According to r2SCAN on r2SCAN+rVV10 geometries, a surface N atom (bonded to 3 Al, and to Al of the adsorbate; 1.7 Å below the adsorbate-free surface's top heavy atom) beside the adsorbed product of the step N-AlMe(OiPr)* + NH3 → N-Al(NH2)(OiPr)* + CH4 (earlier: AlMe2(OiPr) monomer binds at N-H and loses Me as CH4) on AlN(10$\bar{1}$0) with 1 ML of NH$_2$ on Al and 1 ML of H on N (1 ML = one per top-layer atom of that element) (coverage 1.08 per nm²) (remark: the product may have lower forms) has a net Bader charge of the nitrogen atom in the ground state of -2.40 e and a final-state Bader charge of N, including the core-hole charge of -1.77 e.

According to r2SCAN on r2SCAN+rVV10 geometries, an N atom (in C4H10NSi; bonded to 2 C and Si) of reacted SiH3(NEt2) (split into C4H10NSi (on Ir) and 3 × H (on Ir)) on bare Ir(111) (coverage 0.98 per nm²) (remark: other products may be lower) has a net Bader charge of the nitrogen atom in the ground state of -1.58 e, a final-state Bader charge of N, including the core-hole charge of -1.35 e and an adsorbate Bader electron gain in the core-hole state (overstates charge transfer) of 0.74.

At the r2SCAN on r2SCAN+rVV10 geometries level, a surface N atom (bonded to 4 Ga; 0.9 Å below the surface's top heavy atom; one of 6 alike) of bare GaN(10-10) shows a net Bader charge of the nitrogen atom in the ground state of -1.58 e and a final-state Bader charge of N, including the core-hole charge of -1.33 e.

According to r2SCAN meta-GGA, the ($\mathrm{O_{N}}$–$\mathrm{N_{O}}$) defect complex in sinoite (N$_2$OSi$_2$) (charge -2) has a Bader atomic charge at a single N site (distance to defect centre: 2.6 Å) of -2.29 e, a Bader atomic charge at a single N site (distance to defect centre: 2.7 Å) of -2.30 e, a Bader atomic charge at a single Si site (distance to defect centre: 2.8 Å) of 3.11 e, a Bader atomic charge at a single O site (distance to defect centre: 3.0 Å) of -1.62 e, an avg. Bader charge (3 N sites, 3.1 Å from defect center) of -2.29 e and a Bader atomic charge at a single Si site (distance to defect centre: 3.2 Å) of 3.12 e.

According to r2SCAN on r2SCAN+rVV10 geometries, an N atom (in C8H21N2Si; bonded to H, C and Si) of reacted SiH2(NHtBu)2 (split into C8H21N2Si (on Co and Si) and H (on Co and Si)) on CoSi$_2$(111) without adsorbates, its outer trilayer consisting of one Co plane between two Si planes (coverage 0.91 per nm²) (remark: other products may be lower) has a net Bader charge of the nitrogen atom in the ground state of -1.59 e, a final-state Bader charge of N, including the core-hole charge of -1.40 e and an adsorbate Bader electron gain in the core-hole state (overstates charge transfer) of 0.55.

According to r2SCAN on r2SCAN+rVV10 geometries, an N atom (in ClH3NSi; bonded to 2 H and Si; accepting an H bond from N) of the adsorbed product of the step N-SiHCl2* + NH3 → N-SiHCl(NH2)* + HCl (earlier: SiHCl3 binds at N-H and loses Cl as HCl) on (0001) surface of β-Si$_3$N$_4$ with NH$_2$ and NH coverages of 6.0 and 6.0 nm⁻² (coverage 0.67 per nm²) (remark: the product may have lower forms) has a net Bader charge of the nitrogen atom in the ground state of -1.62 e, a final-state Bader charge of N, including the core-hole charge of -1.40 e and an adsorbate Bader electron gain in the core-hole state (overstates charge transfer) of 0.13.

According to r2SCAN on r2SCAN+rVV10 geometries, an N atom (bonded to H and 2 C) of intact adsorbed imidazole on Mo(110) surface with a 1/2 ML (2×1) oxygen overlayer in threefold sites (coverage 0.89 per nm²) (remark: at best metastable, as a reacted form is lower) has a net Bader charge of the nitrogen atom in the ground state of -1.32 e, a final-state Bader charge of N, including the core-hole charge of -1.25 e and an adsorbate Bader electron gain in the core-hole state (overstates charge transfer) of 0.73.

At the r2SCAN meta-GGA level, an added N atom (bonded to 3 Ti at 2.08 to 2.27 Å and 2 Hf at 2.14 to 2.30 Å; 1.4 Å outside the electrode's outer plane that the polarization points away from) at N on O's site (1.4 Å outside the electrode's outer plane that the polarization points away from) in a stack of orthorhombic Hf0.5Zr0.5O2 between TiN(111) electrodes (remark: one small model of the interface; the stack's own moments are left out) shows a ground-state net Bader charge on the nitrogen atom of -1.84 e.

At the r2SCAN meta-GGA level, the point defect $\mathrm{N_{B}}$ in BN [F$\bar{4}$3m] (charge +2, atom: N with 4 N at 1.52 Å, part of the defect) shows a net Bader charge on N in the ground state of 0.09 e and a change in N Bader charge relative to the perfect crystal of 2.28 e.

At the r2SCAN on r2SCAN+rVV10 geometries level, an N atom (bonded to C and Si; one of 4 alike) of gaseous tetrakis(isocyanato)silane (Si(NCO)4) (isolated molecule) shows a net Bader charge of the nitrogen atom in the ground state of -1.71 e and a final-state Bader charge of N, including the core-hole charge of -1.32 e.

At the r2SCAN on r2SCAN+rVV10 geometries level, an N atom (in C6H20InN3; bonded to 2 C and In; accepting an H bond from O) of reacted In(NMe2)3 (turned into C6H20InN3 (with H2 from the slab, on O)) on SiO$_2$(101) (α-cristobalite, single SiOH: 4.9 nm⁻²) (coverage 0.61 per nm²) (remark: other products may be lower) shows a net Bader charge of the nitrogen atom in the ground state of -1.21 e, a final-state Bader charge of N, including the core-hole charge of -1.16 e and an adsorbate Bader electron gain in the core-hole state (overstates charge transfer) of 0.20.

According to r2SCAN on r2SCAN+rVV10 geometries, an N atom (in N2; bonded to N) of reacted N2O (split into N2 (on Cu) and O (on Cu)) on pristine copper (111) substrate (coverage 1.14 per nm²) (remark: other products may be lower) has a net Bader charge of the nitrogen atom in the ground state of 0.32 e, a final-state Bader charge of N, including the core-hole charge of -0.63 e and an adsorbate Bader electron gain in the core-hole state (overstates charge transfer) of 1.01.

At the r2SCAN on r2SCAN+rVV10 geometries level, an N atom (in C9H24HfN3; bonded to 2 C and Hf) of the adsorbed product of the step Hf(NEtMe)4 → Hf(NEtMe)3* + NEtMe* on clean TiN(100) surface (coverage 0.86 per nm²) (remark: the product may have lower forms; the hole is probably overscreened in this small cell) shows a final-state Bader charge of N, including the core-hole charge of -1.21 e and an adsorbate Bader electron gain in the core-hole state (overstates charge transfer) of 0.67.

According to r2SCAN on r2SCAN+rVV10 geometries, an N atom (bonded to N, and to Hf of the surface) of intact adsorbed N2O on amorphous HfO$_2$ bearing 6.7 OH groups per square nanometer (coverage 0.84 per nm²) (remark: one small patch, and a learned potential made the glass; less sure, as electrons probably drifted into a level that the hole pulls down) has a final-state Bader charge of N, including the core-hole charge of -0.27 e and an adsorbate Bader electron gain in the core-hole state (overstates charge transfer) of 0.37.

According to r2SCAN on r2SCAN+rVV10 geometries, an N atom (bonded to 2 N, and to Rh of the surface) of intact adsorbed benzotriazole on pristine rhodium (111) substrate (coverage 1.01 per nm²) has a net Bader charge of the nitrogen atom in the ground state of -0.21 e, a final-state Bader charge of N, including the core-hole charge of -0.42 e and an adsorbate Bader electron gain in the core-hole state (overstates charge transfer) of 0.91.

According to r2SCAN on r2SCAN+rVV10 geometries, an N atom (bonded to H and 2 C; donating an H bond to N) of gaseous N,N'-dimethyl-2,4-pentanediimine (enamine) (Hnacnac) (isolated molecule) has a net Bader charge of the nitrogen atom in the ground state of -1.36 e and a final-state Bader charge of N, including the core-hole charge of -1.26 e.

According to r2SCAN on r2SCAN+rVV10 geometries, an N atom (bonded to C) of gaseous hydrogen cyanide (HCN) (isolated molecule) has a net Bader charge of the nitrogen atom in the ground state of -1.15 e and a final-state Bader charge of N, including the core-hole charge of -0.86 e.

At the r2SCAN meta-GGA level, an extra N atom in amorphous WSi2 (in one cell, at the most stable site, with nearby atoms Si 1.78, Si 1.80, Si 1.81, W 2.24 Å away) (remark: a learned potential made the glass) shows a Bader atomic charge q(N) of -2.24 e, a partial atomic volume Ω_N (rough estimate) of 6.8 Å³ and a maximum host-atom displacement d$_{max}$ (found for silicon) of 0.54 angstrom.

According to r2SCAN meta-GGA, N migration by the interstitial mechanism in NiSi [Pnma] (at the highest saddle for diffusion along [100], N next to 2 Si and 2 Ni) has a q$_{Bader}$(N) of -1.98 e and a QTAIM atomic basin volume of N of 10.6 Å³.

At the r2SCAN on r2SCAN+rVV10 geometries level, an N atom (bonded to 3 C, and to Ru of the surface; one of 2 alike) of intact adsorbed 1,3-dimethylimidazol-2-ylidene on Ru(0001)-p(2×2)-O (θ = 1/4, hcp sites) (coverage 0.99 per nm²) (remark: a bond of the surface opens) shows a net Bader charge of the nitrogen atom in the ground state of -1.17 e, a final-state Bader charge of N, including the core-hole charge of -1.16 e and an adsorbate Bader electron gain in the core-hole state (overstates charge transfer) of 0.78.

At the r2SCAN on r2SCAN+rVV10 geometries level, an N atom (bonded to H and 2 C) of gaseous diethylamine (HNEt2) (isolated molecule) shows a net Bader charge of the nitrogen atom in the ground state of -1.15 e and a final-state Bader charge of N, including the core-hole charge of -1.17 e.

According to r2SCAN on r2SCAN+rVV10 geometries, an N atom (bonded to 2 C and Ta, and to Zn of the surface) of intact adsorbed Ta(NMe2)5 on bare amorphous InGaZnO4 (coverage 0.86 per nm²) (remark: one small patch, and a learned potential made the glass; partly dissociated, with a bond stretched by over 18%; at best metastable, as a reacted form is lower; a bond of the surface opens) has a net Bader charge of the nitrogen atom in the ground state of -1.24 e, a final-state Bader charge of N, including the core-hole charge of -1.18 e and an adsorbate Bader electron gain in the core-hole state (overstates charge transfer) of 0.24.

According to r2SCAN (VASP), one N atom replacing one Si atom at the (5,3)-type triple Shockley SF on (0001) in CSi [P6$_3$mc] (4H polytype, Zhdanov numbers counted towards the Si face, charge +1) has a nitrogen Bader net charge at the nearest site to the fault plane of -0.6 e, a minimum N–C separation for the site nearest the fault plane of 1.684 angstrom, a distance of the N atom from its nominal position when occupying the site nearest the fault plane of 0.00 angstrom, a Bader charge on N in the bulk-like region far from the fault of -0.6 e, a shortest N–C bond length far from the fault of 1.679 angstrom and an off-site shift Δr(N) at a site remote from the fault of 0.00 angstrom.

At the r2SCAN meta-GGA level, N on Se's site next to O on Se's site in 2H-WSe2 [P63/mmc] (2H polytype, at the measured lattice, charge -1, atom: N with 3 W at 2.02 Å and 1 O at 2.40 Å, part of the defect) shows a net Bader charge on N in the ground state of -1.22 e.